{"formula": "orthorhombic MgCoNi", "sg": "Amm2, #38", "xc": "DFT-r2SCAN", "elongation of the Wulff shape": 1.05, "particle flatness (Wulff model)": 1.02, "weighted surface energy of the Wulff shape [J m-2]": 1.72, "energy of formation of a 5 nm nanocrystal [eV atom⁻¹]": 0.105, "degree of sphericity of the equilibrium crystal habit": 0.96}
{"formula": "orthorhombic BaY4O6", "sg": "Cmcm, #63", "xc": "DFT-r2SCAN", "rigidity modulus [GPa]": 66, "modulus of elasticity in tension [GPa]": 170}